First-principles data

Compound; Symmetry; Method; Remark; E_form [eV atom⁻¹]
ZnGeN2; P3m1; DFT-PBE; -; 0.0
Al2As3In2N; No. 6; optB88-vdW; doubtful: it includes the strain energy of another functional's geometry; -0.3